Within r²SCANh, CsAuO (space group Cmcm) is found to have a computed lowest direct bandgap of 2.657 eV.

TiNbMo5 (space group Fmm2) was studied in HSE, where its V/N equals 15.8 Å^3/atom.

Within GGA-PBEsol, the cadmium nickel oxide CdNiO2 (space group No. 47) is found to have a net magnetization of 0.00 μ_B/atom.

Within HISS, Pb2SiC (space group No. 160) (at 1 gigapascals) is found to have a DOS within ~0.2 eV of EF of 0.216 states/eV per atom.